compound  theory  remark  result
isolated Pt adatom on a monolayer of Cu grown pseudomorphically on Pt(111)  transition-state theory on r2SCAN+rVV10  not checked against measurements; the program warned about an electronic state; the added element's arrangement is assumed; the prefactor is assumed, and may be tenfold off  rate per path of hopping in the easiest direction (25 °C) 3.4e+10 s⁻¹; rate per path of hopping in the easiest direction (100 °C) 1.2e+11 s⁻¹
one Ta atom adsorbed on the Au(111) slab with an applied equibiaxial tensile strain of 1.5%  transition-state theory on r2SCAN+rVV10  not checked against measurements; the adatom is metastable, as it's lower once it enters or rearranges the surface; the prefactor is assumed, and may be tenfold off  rate per path of hopping in the easiest direction (25 °C) 2.3e+10 s⁻¹; rate per path of hopping in the easiest direction (100 °C) 8.8e+10 s⁻¹; rate per path of hopping in the easiest direction (250 °C) 4.5e+11 s⁻¹
one Ta adatom on the Cu(100) surface biaxially compressed by 1.5%  transition-state theory on r2SCAN+rVV10  not checked against measurements; functionals disagree on its spin  rate per path of hopping in the easiest direction (25 °C) 1.5 s⁻¹; rate per path of hopping in the easiest direction (100 °C) 420 s⁻¹; rate per path of hopping in the easiest direction (250 °C) 270000 s⁻¹; rate per path of hopping in the easiest direction (400 °C) 9.7e+06 s⁻¹
a single Pt adatom on Ir(111) under 3% of biaxial compression  transition-state theory on r2SCAN+rVV10  not checked against measurements  rate per path of hopping in the easiest direction (25 °C) 2.5e+07 s⁻¹; rate per path of hopping in the easiest direction (100 °C) 2.3e+08 s⁻¹; rate per path of hopping in the easiest direction (250 °C) 3e+09 s⁻¹; rate per path of hopping in the easiest direction (400 °C) 1.2e+10 s⁻¹
a single Al adatom on Ta(110) under 3% of biaxial tension  transition-state theory on PBEsol with r2SCAN+rVV10's prefactor  not checked against measurements  rate per path of hopping in the easiest direction (25 °C) 22000 s⁻¹; rate per path of hopping in the easiest direction (100 °C) 1.1e+06 s⁻¹; rate per path of hopping in the easiest direction (250 °C) 8.8e+07 s⁻¹; rate per path of hopping in the easiest direction (400 °C) 1e+09 s⁻¹
a single Co adatom on Ru(0001) with Bi in a quarter of its top layer  transition-state theory on RPBE with PBEsol's prefactor  not checked against measurements; the adatom is metastable, as it's lower once it enters or rearranges the surface; the clean slab's structure differs between functionals; the added element's arrangement is assumed  rate per path of hopping in the easiest direction (25 °C) 0.030 s⁻¹; rate per path of hopping in the easiest direction (100 °C) 22 s⁻¹; rate per path of hopping in the easiest direction (250 °C) 40000 s⁻¹; rate per path of hopping in the easiest direction (400 °C) 2.6e+06 s⁻¹
one adsorbed H atom on an Rh(100) substrate  transition-state theory on PBEsol with r2SCAN+rVV10's prefactor  the same calculation in r2SCAN+rVV10 missed its lab check on barriers; only a scale, as the barrier is under 3 kT  rate per path of hopping in the easiest direction (25 °C) 1.8e+13 s⁻¹; rate per path of hopping in the easiest direction (100 °C) 1.6e+13 s⁻¹; rate per path of hopping in the easiest direction (250 °C) 1.5e+13 s⁻¹; rate per path of hopping in the easiest direction (400 °C) 1.5e+13 s⁻¹